Computed values

* hexagonal La2O3 (P-3m1), C on La's site, charge +3, spin 1, about C1 symmetry, nucleus: La with 7 O at 2.35 to 2.77 Å, 2.77 Å from the atom with the most spin: HSE (remark: a lower, rearranged state exists; not fully relaxed; the isotropic part lacks core polarization) isotropic ¹³⁹La hyperfine coupling a -10.4 MHz, axial ¹³⁹La hyperfine coupling b (A∥ = a + 2b) 0.80 MHz